A Zn atom (neighbours O at 1.90, 1.93 and 1.94 Å; H at 1.76 Å; nearest metal Zn at 2.92 Å; 1.76 Å from the defect) at interstitial H (charge 0; as H on metal; nearest metals Zn at 1.8 Å, Zn at 1.8 Å, In at 2.7 Å, Ga at 2.9 Å and In at 3.1 Å) in InGaZnO4 in a low-density amorphous state at 4.75 g/cm³ was studied in LAK on r2SCAN geometries (remark: a learned potential made the glass; the structure isn't a minimum in HSE06; the isotropic part lacks core polarization; this form is never the stable one in HSE06), where its isotropic ⁶⁷Zn hyperfine coupling constant equals -10.1 MHz, its principal ⁶⁷Zn HFCC (smallest in magnitude) equals 5.6 MHz, its ⁶⁷Zn hyperfine principal value (intermediate in magnitude) equals -11.9 MHz and its largest-magnitude ⁶⁷Zn A-tensor principal component equals -24.1 MHz.